DFT results

RPBE//rev-vdW-DF2 run on elementary step HCHO* → CH2* + O* on Cl-covered Ir(111) with 7.8 preadsorbed Cl atoms per nm², slab cell with a surface area of 1.03 nm² (remark: not checked against measurements; the layer rearranges into a higher form than its reference, and a lower one may exist; an adsorbed state may be short-lived; the search may have missed a lower arrangement of the layer) finished: energy change of the surface reaction, each species adsorbed on its own = 1.00 eV
r²SCAN+rVV10//rev-vdW-DF2 run on the reaction SiH4* → SiH3* + H* on Ru/Si-terminated CsCl-type RuSi(110) precovered with 14.4 Si per nm², 0.97 nm² cell (remark: not checked against measurements; the surface itself rearranges) finished: energy change of the surface reaction, each species adsorbed on its own = -0.42 eV